Calculated properties

Formula, Space group, System, Theory, G₀W₀ mean hole effective mass m_h* [m_0]
CuAu-type In0.5Ga0.5P, -, "start: r²SCAN, carriers: holes", "G₀W₀@r²SCAN, with spin-orbit coupling where it matters, averaged at 300 K, over all directions", 0.46
Tl2HfSe3, #11, "start: r²SCAN, carriers: holes", "G₀W₀@r²SCAN, with spin-orbit coupling where it matters, averaged at 300 K, over all directions", 0.31
tetragonal barium peroxide, #139, "start: r²SCAN, carriers: holes", "G₀W₀@r²SCAN, with spin-orbit coupling where it matters, averaged at 300 K, over all directions", 2.74